DFT results

Formula	Space group	Method	Shear modulus G [GPa]	Young's modulus E [GPa]
Zn2GeTe4	P-3m1	r2SCAN+rVV10	5	14
monoclinic Y2Rh2Si	C2/c	DFT-r2SCAN	33	89
triclinic NbSeS2	P-1	r2SCAN+rVV10	27	67
triclinic CuTcAsO7	P-1	r2SCAN+U+rVV10	34	85
ThCoGa	P4/nmm	DFT-r2SCAN	35	91
monoclinic Cu2CdSnTe3S	Cm	r2SCAN+rVV10	21	56
triclinic Lu7HfW11SbO48	P1	DFT-r2SCAN	42	110
triclinic Na17Li3H2(CH3)2(CN2)8	P1	r2SCAN+rVV10	22	54
monoclinic CsC4Bi2Se	P2/m	DFT-r2SCAN	25	63
tetragonal Dy3O4I	P4/mmm	DFT-r2SCAN	28	74
Co2TaSi	Fm-3m	DFT-r2SCAN	90	240
cubic Cd30TiSe32	P-43m	r2SCAN+rVV10	14	38
monoclinic LuNiO3	P2_1/c	r2SCAN+U	92	239
Mo3Co2Si3	Cmcm	DFT-r2SCAN	109	285
Re3TcC2	P63/mmc	DFT-r2SCAN	268	660
AgMnVO4	Pnma	r2SCAN+U+rVV10	36	98
orthorhombic ThVN2	Pnma	DFT-r2SCAN	110	277
Mg3NiO4	Cm	r2SCAN+U	32	89
cubic Ti16IrPt15Ge16	I-43m	DFT-r2SCAN	61	163
monoclinic Ba2Te3Se3	Cm	DFT-r2SCAN	20	50
triclinic Hf26O49Se3	P1	DFT-r2SCAN	88	226
In3Si23	Pm-3n	DFT-r2SCAN	52	130
Ni16Ag6As7	Fm-3m	DFT-r2SCAN	60	160
Mg4NbRh4Ga	Cmmm	DFT-r2SCAN	57	143